Simulation summary

Compound  Symmetry  System  Method  Result
K3BiO4  P-1  -  DFT-r2SCAN  E_b (hydrogenic donor) 215.5 meV; hydrogenic donor radius 4.6 Å; total (electronic + ionic) dielectric constant ε_0 for screening of a point charge 8.2
K2Pd2Ge  I4/mmm  -  r2SCAN+rVV10  formation energy per atom -0.15 eV per atom
BaAgBi  P6_3/mmc  -  DFT-r2SCAN  net spin moment 0.00 μ_B/atom
ThCoGe  Pnma  -  DFT-r2SCAN  formation energy per atom -0.56 eV per atom
LaNi2Si2  I4/mmm  (103) surface, no spin  DFT-r2SCAN  surface energy 1.24 J/m^2
MnFeCo2  P4/mmm  (112) surface  DFT-r2SCAN  surface energy 2.72 J/m^2
AgHg2AlSe4  I-42m  -  r2SCAN+rVV10  formation energy per atom -0.47 eV per atom
HfNiIr2  P4/mmm  -  DFT-r2SCAN  mass density 17.75 g/cc; signed distance to the hull of all other phases (positive above) 13 meV atom⁻¹; cohesive energy of the solid 7.04 eV per atom; total density of states (TDOS) at E_F 0.64 per eV per atom
NaSr6Nb(BO3)6  R-3  -  DFT-r2SCAN  volume per atom 12.6 A^3/atom
Hf5ZrN6  C2/m  -  DFT-r2SCAN  K_0 278 GPa
CoNiSi4  P4/mmm  oxygen interstitial (O(i))  DFT-r2SCAN  E_bind (single O interstitial) 0.81 eV; relaxation volume of one O interstitial 12.0 Å^3; change in total magnetic moment of the cell on adding one O atom 0.00 μ_B
Zr2Ti2N3  C2/m  neutral N vacancy  DFT-r2SCAN  net moment change per monovacancy (ΔM_vac) 0.00 μ_B
ZnAl4As4Se  R3m  -  G0W0 from r2SCAN, before the exciton  one-shot GW bandgap before subtracting the exciton binding energy 2.45 eV
CuHg2Te3  Imm2  (010)-oriented surface  DFT-r2SCAN  r²SCAN adsorption energy of H 0.03 eV; r²SCAN adsorption energy of S 0.35 eV; E_ads(H) − E_ads(S) (r2SCAN) -0.32 eV
InAsSe  P2_1/m  -  r2SCAN+rVV10  shear modulus 20 GPa; elastic modulus (E) 49 GPa
LiCl  P63mc  -  r2SCAN+rVV10  interband spacing to the next-higher band at the electron band edge 2.32 eV; minimum splitting between the top two valence bands near the VBM 0.01 eV; hole effective mass in the lightest direction 1.06 m₀; highest hole effective mass in any crystal direction 4.29 m₀; energy separation between the VBM and the opposite-spin valence band edge 0.00 eV; splitting between the top two valence bands at the VBM 0.09 eV
HoCoSi  P4/nmm  (001)-oriented surface, NM calculation  DFT-r2SCAN  work function Φ 3.01 eV
Ta5Nb5Mo2  C2/m  (31-3)-oriented surface  DFT-r2SCAN  work function Φ 4.64 eV
Pd5SnP  P4/mmm  (113)-oriented surface  DFT-r2SCAN  surface energy 1.30 J/m^2
ThFeAsN  P4/nmm  -  DFT-r2SCAN  formation energy per atom -1.25 eV per atom
Pd4PbSb3  P-6m2  (10-11) surface  DFT-r2SCAN  surface energy 0.79 J/m^2
Ce3Pd6Sb5  Pmmn  -  DFT-r2SCAN  formation energy per atom -0.95 eV per atom
Pd3InSb2  Cmcm  -  DFT-r2SCAN  net spin moment 0.00 μ_B/atom
Ba2CuScO4  P4/mmm  -  r2SCAN+U  formation energy per atom -2.87 eV per atom
wurtzite-stannite Cu2ZnGeS4  Pmn2_1  -  r2SCAN+rVV10  K_0 86 GPa
CdBeS2  Pna21  (110) surface  DFT-r2SCAN  surface energy 0.48 J/m^2
Pd4Au3Pb  Fmmm  -  DFT-r2SCAN  volume per atom 16.9 A^3/atom
LiSrMgGaS4  I-4  -  r2SCAN+U, at the ground state's structure  estimated energy separation from the Ce³⁺ 5d state to the conduction band minimum 1.09 eV
Zn2Sn3O8  P4332  -  DFT-HSE06  net spin moment 0.00 μ_B/atom
Mg7Cd16ZnSe16S8  Pm  -  HSEsol  formation energy per atom -0.96 eV per atom
Hg2UO4  P-1  NM calculation  r2SCAN+rVV10  mass density 10.09 g/cc; cohesive energy of the solid 4.68 eV per atom
La5Ir19P12  P-62m  -  DFT-PBEsol  volume per atom 15.5 A^3/atom